Calculated properties

MnCoP4 (space group P21212, no. 18); r2SCAN meta-GGA; shear modulus 155 GPa; Young modulus 361 GPa
PdPtCu6 (space group Fm-3m, no. 225); r2SCAN meta-GGA; shear modulus 56 GPa; Young modulus 152 GPa
pyrite-type CuS2; DFT (PBEsol); shear modulus 41 GPa; Young modulus 107 GPa
ordered Ta0.75Nb0.25C (space group Cmmm, no. 65); r2SCAN meta-GGA; shear modulus 228 GPa; Young modulus 558 GPa